DFT results

## SrGa2HfO6 in R32
PBEsol results
volume: 11.0 A^3/atom

## CrMn2GaN in P4/mmm, P4/mmm order with 33% unlike pairs
LDA results
volume: 10.2 A^3/atom

## SnSi4C5 in #160, ε_[0001] = -0.8%, uniaxial
PBE results
volume: 11.5 A^3/atom

## La4Al3FeO12 in Im-3m, +1.2% biaxial strain in the (001) plane
PBE results
remark: doubtful
volume: 11.2 A^3/atom